P42/nmc tetragonal ZrO2, Y on 6.25% of cation sites, compensating O vacancies on 1.56% of O sites, zero external stress, random alloy modelled by one Zr30Y2O63 SQS by PBEsol (remark: not checked against measurements) → computed bandgap (counting any defect levels) 3.96 eV
the 180° domain wall on (010) in polar orthorhombic (Pca21) ZrO2, with the tetragonal pattern reversed and the polar layers shifted by half a cell, at -3% biaxial strain across the polar axis by HSE06 on r²SCAN+rVV10 geometries (remark: not checked against measurements) → computed bandgap (of a single domain, on the supercell's k-mesh) 5.44 eV, computed bandgap (with the walls, on the supercell's k-mesh) 4.94 eV, valence band maximum relative to that of a single domain 0.49 eV, CBM relative to the single-domain CBM -0.01 eV
perovskite SrTiO3 with 4 Sr replaced by Ca in a supercell of 8 formula units, pseudomorphic (110) film on SrRuO3, one SQS supercell, P1 symmetry by DD-PBE0 on r²SCAN+rVV10 geometries (remark: not checked against measurements; functionals give different space groups; for one orientation of the dopants) → computed bandgap 3.61 eV
t-phase Hf0.5Zr0.5O2 (space group P42/nmc) with 12.5 cation% La and 12.5 cation% Ta, zero external stress, random alloy modelled by one Hf12Zr12La4Ta4O64 SQS by HSE06 on r²SCAN+rVV10 geometries (remark: not checked against measurements; the tetragonal cell is distorted, and is tetragonal only on average) → computed bandgap (counting any defect levels) 5.25 eV
Sc-doped layered hexagonal AlN (16.7% of cation sites, layers held flat), lattice-matched in plane to wurtzite (0001), biaxially strained by 0%, one SQS supercell (Al40Sc8N48) by r²SCAN+rVV10 (remark: the same calculation in HSE06 missed its lab check) → computed bandgap (counting any defect levels) 2.38 eV
Ce-doped polar orthorhombic ZrO2 (Pca2₁) with Ce on 6.25% of cation sites, ε = 0% (biaxial), (001) film, Zr30Ce2O64 SQS supercell, uniform P reversal, spacer and polar layers trading places by HSE06 on r²SCAN+rVV10 geometries → computed bandgap (at the transition state) 4.16 eV
Ce-doped polar orthorhombic HfO2 (Pca2₁) with Ce on 6.25% of cation sites, ε = -3% (biaxial), (111) film, Hf30Ce2O64 SQS supercell, uniform P reversal, spacer and polar layers trading places by HSE06 on r²SCAN+rVV10 geometries → computed bandgap (at the transition state) 4.18 eV
Mg-substituted Pbca Hf0.5Zr0.5O2 (antipolar orthorhombic), Mg/(all cations) = 3.12%, compensating O vacancy site fraction = 1.56%, in-plane cell vectors of the polar phase's (111) plane scaled by +1% biaxial strain, own orientation of lowest energy, one special quasi-random Zr16Hf15MgO63 cell by r²SCAN+rVV10 (remark: not checked against measurements) → computed bandgap (counting any defect levels) 4.23 eV
Hf0.5Zr0.5O2:Gd (Pca2₁, 6.25% cation-site substitution, 1.56% of O sites vacant for charge balance), in-plane cell vectors of the polar phase's (001) plane scaled by +1% biaxial strain, own orientation of lowest energy, one special quasi-random Hf15Zr15Gd2O63 cell by PBEsol (remark: not checked against measurements; 4f levels left out) → computed bandgap (counting any defect levels) 3.40 eV
monoclinic P21/c Hf0.5Zr0.5O2 with 3.12% anion-site N doping and 1.56% of O sites vacant for charge compensation, zero external stress, random alloy modelled by one Hf16Zr16O61N2 SQS by HSE06 (remark: not checked against measurements) → computed bandgap (counting any defect levels) 5.00 eV
rock-salt MgO with 2 Be for Mg in 16 formula units, one quasi-random cell, (001) film at 0% biaxial strain, space group Cm by DD-PBE0 on r²SCAN+rVV10 geometries (remark: not checked against measurements) → computed bandgap 7.84 eV
La-Mo co-doped m-HfO2 (P21/c), 6.25 cat% La and 3.12 cat% Mo, zero external stress, random alloy modelled by one Hf29La2MoO64 SQS by r2SCAN (remark: not checked against measurements) → computed bandgap (counting any defect levels) 2.15 eV
rutile-based superlattice of TiO2 and GeO2 layered parallel to the (100) plane, 2 and 2 cation planes in turn, stress-free, space group Pmn21 by HSE06 on r²SCAN+rVV10 geometries (remark: not checked against measurements) → computed bandgap 3.34 eV
polar α-In2Se3-type monolayer In2S3 covered with a monolayer of SnSe2, 1×1 on 1×1 unit cells, mismatch taken up by the polar layer, its dipole directed away from SnSe2, which is on the side with sixfold coordination by r²SCAN+rVV10 (remark: not checked against measurements) → computed bandgap 0.72 eV
P21/c-phase ZrO2 with 12.5% of cation sites Y, 6.25% of cation sites Si and 3.12% of O sites vacant to compensate charge, zero external stress, random alloy modelled by one Zr26Y4Si2O62 SQS by r²SCAN+rVV10 (remark: not checked against measurements; the monoclinic phase is strongly distorted) → computed bandgap (counting any defect levels) 4.32 eV
Mg-Ti co-doped wurtzite Al0.67Sc0.33N with 2.08% Mg and 2.08% Ti on the cation sites, no applied stress, one quasirandom Al30Sc16TiMgN48 supercell, lowest-energy route found for polarity inversion of 48 f.u., path unconstrained by HSE06 on r²SCAN+rVV10 geometries → computed bandgap (at the transition state) 2.72 eV
HfO2:Mg (Pca2₁, 3.12% cation-site substitution, 1.56% of O sites vacant for charge balance), (001) film, -3% biaxial strain, one Hf31MgO63 SQS by HSE06 on r²SCAN+rVV10 geometries (remark: not checked against measurements) → computed bandgap (counting any defect levels) 5.37 eV
O-deficient monoclinic Hf0.5Zr0.5O2 (P21/c) with 3.12% of O sites vacant and uncompensated, zero external stress, random alloy modelled by one Hf16Zr16O62 SQS by HSE06 on r²SCAN+rVV10 geometries (remark: not checked against measurements) → computed bandgap (counting any defect levels) 1.75 eV
TiO2 in the rutile structure with Mg on 2 of the Ti sites and vacancies on 2 of the O sites in 8 formula units, most favorable arrangement found, P1 symmetry, no external stress by DD-PBE0 on r²SCAN+rVV10 geometries (remark: not checked against measurements; the rutile cell is probably only metastable) → computed bandgap 4.43 eV
Gd-doped layered hexagonal AlN (25% of cation sites, layers held flat), zero external stress, random alloy modelled by one Al36Gd12N48 SQS by LDA (remark: the same calculation in HSE06 missed its lab check; 4f levels left out) → computed bandgap (counting any defect levels) 1.28 eV
anatase TiO2, (100) film at -3% biaxial strain, space group Imma by r²SCAN+rVV10 (remark: not checked against measurements; its symmetry isn't settled) → computed bandgap 2.51 eV
polar orthorhombic (Pca21) Hf0.5Zr0.5O2 with Ge on 18.8% of the cation sites, stress-free, one quasi-random Hf13Zr13Ge6O64 cell, lowest unconstrained path found for polarization reversal in 32 formula units by HSE06 on r²SCAN+rVV10 geometries (remark: the polar phase is strongly distorted) → computed bandgap (at the transition state) 4.99 eV
rock salt GaN with Yb on 33.3% of the cation sites, stress-free, one quasi-random Ga32Yb16N48 cell by HSE06 on r²SCAN+rVV10 geometries (remark: this method missed its lab check; 4f levels left out) → computed bandgap (counting any defect levels) 2.77 eV
wurtzite AlN with Li on 4.17% of the cation sites and V on 4.17% of the cation sites, stress-free, one quasi-random Al44Li2V2N48 cell, uniform polarization reversal through the layered hexagonal structure by HSE06 on r²SCAN+rVV10 geometries → computed bandgap (at the transition state) 1.48 eV
P42/nmc La:ZrO2 (12.5% La on the cation sublattice, 3.12% compensating V_O on the O sublattice, dopants filling adjacent (010) cation planes in sequence, indexed in the polar-phase cell), unstrained Zr28La4O62 supercell by r2SCAN (remark: not checked against measurements; the tetragonal cell is distorted, and is tetragonal only on average) → computed bandgap (counting any defect levels) 4.22 eV
Lu-Ta co-doped m-HfO2 (P21/c), 12.5 cat% Lu and 12.5 cat% Ta, zero external stress, random alloy modelled by one Hf24Lu4Ta4O64 SQS by HSE06 (remark: not checked against measurements) → computed bandgap (counting any defect levels) 5.02 eV
Pca2_1 HfO2:(Y,Gd) with 3.12% Y and 3.12% Gd on the cation sublattice and 1.56% charge-compensating V_O on the O sublattice, zero external stress, random alloy modelled by one Hf30YGdO63 SQS by r2SCAN (remark: not checked against measurements; 4f levels left out) → computed bandgap (counting any defect levels) 3.88 eV
SrTiO3 (perovskite, 4 f.u. cell, 1 La in place of Sr, 1 Al in place of Ti), most stable candidate in the search, +2% biaxially strained (111) layer with P1 symmetry by DD-PBE0 on r²SCAN+rVV10 geometries (remark: not checked against measurements; for one orientation of the dopants) → computed bandgap 3.59 eV
wurtzite AlN doped with 20.8% B on the cation sites, cell relaxed to zero stress, single Al38B10N48 SQS, all units switched together via the layered hexagonal phase by HSE06 on r²SCAN+rVV10 geometries → computed bandgap (at the transition state) 4.51 eV
wurtzite AlN with In on 8.33% of the cation sites, (0001) film at +3% biaxial strain, one quasi-random Al44In4N48 cell by r²SCAN+rVV10 (remark: the same calculation in HSE06 missed its lab check) → computed bandgap (counting any defect levels) 3.51 eV
wurtzite Al0.67Sc0.33N doped with 16.7% Y on the cation sites, no applied stress, one quasirandom Al24Sc16Y8N48 supercell, lowest-energy route found for polarity inversion of 48 f.u., path unconstrained by HSE06 on r²SCAN+rVV10 geometries → computed bandgap (at the transition state) 3.07 eV
TiO2 (rutile, 12 f.u.) with Sc-for-Ti substitution (×3) and interstitial Sc (×1), most favorable arrangement found, P1 symmetry, no external stress by LDA (remark: not checked against measurements; the rutile cell can't hold a distortion that may lower it) → computed bandgap 2.29 eV